First-principles data

PET-OMat-S (machine-learned potential) gives Hf4W in #87 a V/N of 21.1 Å³ per atom.
WC gives SrAgIn2Ge in I4mm a density of states within about 0.2 eV of the Fermi energy of 0.246 states/eV per atom.
PET-OMat-S (machine-learned potential) gives Pt3Ni2Cd in #123 (remark: without LO-TO splitting) a top zone-centre optical mode of 225 1/cm.
PET-OMat-S (machine-learned potential) predicts that LaIr2GeSi in #107 has a bulk modulus B_0 of 133 GPa.
r2SCAN+rVV10 predicts that HfScCu in #123 has a formation energy of -0.08 eV/atom.
DFT-PBEsol predicts that Zn2Cd5Te7 in Imm2 has an electron effective mass m* of 0.06 mₑ.
r2SCAN+D3(BJ) predicts that 2H-NbSe2 in #194 ((0001) biaxial strain, ε = +4.5%) has a strain perpendicular to the (0001) plane of -2.295 %.
DFT-PBEsol predicts that Sc2InAlN4 in #166 has an electron effective mass m* of 0.51 mₑ.
DFT-r2SCAN gives In5As4Sb in #119 (remark: without LO-TO splitting) a top zone-centre optical mode of 221 1/cm.
DFT-PBEsol gives NbZr2CN2 in #107 a formation energy of -1.38 eV/atom.
MACE-MPA-0 (machine-learned potential) gives AgLiAl2Se4 in #82 a bulk modulus B_0 of 41 GPa.
DFT-PBEsol gives In4Al3P2Sb5 in #160 (lattice parameters set to In4Al3As2Sb5 values) a calculated energy band gap of 0.00 eV.
DFT-r2SCAN predicts that CaYSeS in #160 (under +3.6% shear between [0001] and [1-100]) (remark: without LO-TO splitting) has a top zone-centre optical mode of 295 1/cm.
DFT-HSE06 gives VTiSiC3 in #156 a density of states within about 0.2 eV of the Fermi energy of 0.256 states/eV per atom.
DFT-r2SCAN predicts that Cs3Ag2Cl2Br3 in #139 has a directional harmonic mean hole mass ⟨1/m_h*⟩⁻¹ of 1.420 mₑ.
MACE-MPA-0 (machine-learned potential) gives GePb5C2 in #156 a V/N of 26.7 Å³ per atom.